bare TiN (100) substrate, surface Ti atom (bonded to 5 N, and to Si of the adsorbate; level with the adsorbate-free surface's top heavy atom) beside intact adsorbed SiH3, coverage 0.86 per nm²
functional: PBEsol ΔSCF on r2SCAN+rVV10 geometries
remark: its lab check passed, but had no case like this
Ti 2p3/2 binding energy shift relative to the substrate peak: 0.04 eV

anatase TiO₂(001) hydroxylated to 4.7 terminal OH groups/nm², Ti atom (in Br2HOTi; bonded to O and 2 Br, and to 2 O of the surface) of the adsorbed product of the step O-TiBr3* + H2O → O-TiBr2(OH)* + HBr (earlier: TiBr4 binds at O-H and loses Br as HBr), coverage 0.78 per nm²
functional: PBEsol ΔSCF on r2SCAN+rVV10 geometries
remark: not checked against measurements; the real surface's full reconstruction is left out; the product may have lower forms; less sure for a transition metal in a compound
ΔBE(Ti 2p3/2) vs. gas-phase TiBr₄ (reference Ti bonded to 4 Br): -1.28 eV

bare (001) surface of C54-TiSi₂, surface Ti atom (bonded to H and 8 Si, and to C of the adsorbate; level with the adsorbate-free surface's top heavy atom) beside intact adsorbed Ta(NtBu)(NEt2)3, coverage 0.64 per nm²
functional: RPBE ΔSCF on r2SCAN+rVV10 geometries
remark: its lab check passed, but had no case like this; the thin slab distorts; the surface is metastable, as it has a lower form; partly dissociated, with a bond stretched by over 18%; at best metastable, as a reacted form is lower; a bond of the surface opens
Ti 2p3/2 binding energy shift relative to the substrate peak: 0.35 eV